With PBEsol, we obtain for In2SiGeO7 [P21] (remark: doubtful: the cell and its end members may not have kept one structure) an energy of mixing from In2Si2O7 and In2Ge2O7 in the P21/c structure of 5.432 meV/atom.